Calculated properties

Formula	Symmetry	Case	Theory	Remark	Result
one Bi atom on ideal, vacancy-free freestanding monolayer graphene	-	-	RPBE on r2SCAN+rVV10 geometries	the same calculation in r2SCAN+rVV10 missed its lab check	E_bind at the most favourable binding site, free-atom reference, positive when bound -0.11 eV; energy at the penetration transition state, referenced to the free atom 13.39 eV
gas-phase dissociation GeMe2Et → GeMeEt + CH3	-	-	B2GP-PLYP-D3(BJ)//ωB97X-D3(BJ)	not checked against measurements	dissociation energy at 0 K 2.05 eV
amorphous indium gallium zinc oxide with an atomic ratio of In:Ga:Zn = 4:2:3	-	Zn atom (neighbours O at 1.85, 1.87 and 1.91 Å; nearest metal In at 3.01 Å; 2.28 Å from the defect) at an O vacancy (charge +2; the missing O was bonded to 1 In, 1 Ga and 2 Zn; nearest metals Zn at 2.3 Å, Zn at 2.3 Å, Ga at 2.9 Å, Ga at 3.2 Å and In at 3.7 Å)	HSE06 on r2SCAN geometries	such values missed their lab check; a learned potential made the glass; includes a lasting rearrangement of the glass	nuclear quadrupole coupling constant C_Q of ⁶⁷Zn 60.0 MHz; η_Q 0.23
gaseous SeS2	-	name: selenium disulfide	binary-encounter-Bethe (BEB) theory on Hartree-Fock orbitals with an ωB97M-V threshold	not checked against measurements; its ionization threshold is unsure; spin-contaminated	ionization rate constant K_iz for Maxwellian electrons at T_e = 2 eV 4.6e-16 m³/s; ionization rate constant K_iz for Maxwellian electrons at T_e = 3 eV 3.4e-15 m³/s; ionization rate constant K_iz for Maxwellian electrons at T_e = 5 eV 2e-14 m³/s; ionization rate constant K_iz for Maxwellian electrons at T_e = 10 eV 9e-14 m³/s
polar Pca2₁ phase of ZrO2 with 3.12 cat.% C	-	stress-free cell, one SQS of composition Zr31CO64, uniform +P to -P reversal, polar ↔ spacer layers	r2SCAN+rVV10	-	average volume per cation in the transition-state structure 34.37 Å3; theoretical band-gap energy (at the transition state) 4.38 eV
cubic ZrC	Fm-3m	Cu atom occupying a Zr lattice site (Cu_Zr)	DFT (r2SCAN)	not checked against measurements	solution energy of Cu relative to bulk Cu and bulk Zr 7.27 eV
layered hexagonal AlN alloyed with In (16.7% of the cation sublattice), flat layers imposed	-	on a wurtzite-phase (0001) template at 0% epitaxial strain, single quasirandom Al40In8N48 supercell	DFT (LDA)	not checked against measurements	relative energy with respect to the wurtzite film 489.6 meV per formula unit
cubic Ag	Fm-3m	vacancy-mediated jump of one V solute atom into an adjacent vacant Ag site, jump distance 2.9 Å, fractional displacement (0, 0.5, 0.5)	PBEsol + a wind-force scattering model	the same calculation in r2SCAN missed its lab check; the functionals differ widely; not relaxed in its magnetic state	electromigration wind-force coefficient K, Z*_wind × ρ, with j parallel to the jump vector (negative = force in the direction of electron flow) -527 μΩ-cm
adsorption system of TiF4 on hydroxylated Al2O3(0001) (α phase), 15.3 bridging OH nm^-2	-	molecular adsorption, coverage 0.73 nm⁻²	rev-vdW-DF2//r2SCAN+rVV10	not checked against measurements	adsorption energy, negative when adsorption is favourable -1.01 eV
hexagonal Ru	P6_3/mmc	C at an interstitial site (C_i), most favorable position, C 6-fold coordinated by Ru	DFT (r2SCAN)	rough, from a coarse k-mesh	relaxation volume 8.0 Å3
EtCOOH adsorbed on amorphous SiO2 with 4.1 F per nm²	-	molecular adsorption, coverage 0.69 nm⁻²	r2SCAN+rVV10	not checked against measurements; one small patch, and a learned potential made the glass; the surface is metastable, as it has a lower form	adsorption energy, negative when adsorption is favourable -0.73 eV
AlN (wurtzite), Fe content 16.7% of cation sites	-	unstressed single-domain crystal, disorder represented by a single Al40Fe8N48 quasirandom cell	r2SCAN+rVV10	not checked against measurements; an electronic state is unsure	piezoelectric tensor component e33 1.39 C/m²; piezoelectric tensor component e31 -0.55 C/m²; piezoelectric tensor component e15 -0.26 C/m²; e31,eff of a substrate-clamped thin film -1.01 C/m²
CuInP2S6 single layer adopting the CuInP2S6-type lattice	-	under -4% biaxial strain, relaxed from a polar initial structure, polarization up	HSE06 on r2SCAN+rVV10 geometries	not checked against measurements	theoretical band-gap energy 3.03 eV
*PF2 → *PF + *F on the Co/Si-terminated CoSi(100) facet	-	-	harmonic transition-state theory on rev-vdW-DF2	this method missed its lab check on barriers	log10 k_fwd (s⁻¹) at 200 °C 9.6; log10 k_fwd (s⁻¹) at 300 °C 10.2; log10 k_fwd (s⁻¹) at 400 °C 10.7; log10 of the reverse reaction rate per site in s⁻¹ at unit coverages and 300 °C 6.2
clean a-InGaZnO4 slab	-	O atom (bonded to C; one of 5 alike) of intact adsorbed dicobalt hexacarbonyl tert-butylacetylene, coverage = 0.86/nm2	r2SCAN ΔSCF on r2SCAN+rVV10 geometries	its lab check passed, but had no case like this; one small patch, and a learned potential made the glass	initial-state term of ΔE_B(O 1s) relative to the substrate line 2.51 eV
an adatom of Ge on free-standing monolayer GeSe (puckered)	-	-	rev-vdW-DF2	such values missed their lab check	transition level ε(2+/+) measured from the VBM -0.04 eV; transition level ε(2+/+) measured down from the CBM 1.23 eV; (+2/+1) charge transition level relative to the vacuum level -4.76 eV
breakdown of Co(CO)2 already adsorbed on Co/Si-terminated CoSi2(110) into Co(CO)* and CO*	-	-	rev-vdW-DF2	this method missed its lab check; no saddle was found on the path	energy of the highest point on the proposed path relative to the adsorbed reactant 0.12 eV
a-In-Ga-O (cation ratio In:Ga = 1:1)	-	O atom (bonded to 1 In and 3 Ga; 3.07 Å from the defect) at an O vacancy holding one H (charge +1; as H on metal; the missing O was bonded to 3 In and 1 Ga; nearest metals Ga at 1.8 Å, In at 2.3 Å, In at 2.4 Å, Ga at 3.2 Å and In at 3.3 Å)	DFT (r2SCAN)	such values missed their lab check; a learned potential made the glass; the sign means little, as η is near 1	oxygen-17 quadrupolar coupling C_Q -2.96 MHz; η_Q 0.92
OH-terminated m-HfO2(-111) (terminal OH: 2.3 nm⁻², bridging OH: 2.3 nm⁻²)	-	F atom (bonded to C; one of 5 alike) of intact adsorbed hexafluoroacetylacetone (enol), coverage = 0.76/nm2	PBEsol ΔSCF on r2SCAN+rVV10 geometries	its lab check passed, but had no case like this; at best metastable, as a reacted form is lower; a bond of the surface opens	E_B(F 1s) (adsorbate-free surface E_vac = 0, calibrated to one experimental line) 693.47 eV
HF-mediated splitting of the Hf–O bond in the HfF3-OSi(OH)3 cluster model of hafnium silicate in aqueous media	-	3 extra explicit H2O, [etchant] = 1 M, incoming ligand coordinates to the metal first	r2SCAN-D4/SMD//B3LYP-D4	this method missed its lab check; the change with temperature is unreliable; the metal has fewer neighbors than in many solids, so may react far more easily than its film; the metal may hold too few waters; ωB97M-V's barriers on metals are below measured ones; forms with a further bridge, which can be much lower, were left out	log10 of the Eyring rate constant per bond (s⁻¹) at 80 °C and 1 M etchant 6.7
the asymmetric 41.0° grain boundary (1 -11 7)/(3 -3 1) (Σ57) in CsCl-type RuAl	-	-	DFT (r2SCAN)	-	largest interstitial void radius (void center to nearest nucleus) 2.23 Å
polar orthorhombic HfO2 containing Si on 3.12% of cation sites and uncompensated V_O on 3.12% of O sites	-	zero stress, single Hf31SiO62 SQS, homogeneous polarization switching via Pbcm, O ions crossing the cation planes	DFT (PBEsol)	not checked against measurements	activation barrier for ferroelectric switching 161.4 meV per formula unit; energy of the switched state referenced to the as-built state, dopants staying on the same sites 11.3 meV per formula unit; ½ΔP on switching, c-axis component 71.8 μC cm⁻²
Cl-terminated Si(001)-(2×1) with rebonded SB steps	-	reaction GeH4(g) + Cl* → H* + GeH3Cl(g) (exchange with a surface group; the two bonds swap partners) at a surface Si atom that is rebonded to a step, surface cell area 4.73 nm²	RPBE//r2SCAN+rVV10	not checked against measurements	adsorption energy of the reactant before it reacts (negative values mean binding) 0.26 eV; overall reaction energy, from separated reactants to separated products 0.08 eV; reaction energy ΔE, separated reactants → adsorbed products (before desorption) 0.86 eV; desorption energy of the gaseous product -0.78 eV
gas-phase reaction Fe(vtms)(CO)4 → Fe(vtms)(CO)3 + CO	-	vtms: vinyltrimethylsilane	CCSD(T)//PBE0-D3(BJ)	a ground state's spin is unsure; a large T1 diagnostic	bond dissociation enthalpy at 298 K 124.5 kJ mol⁻¹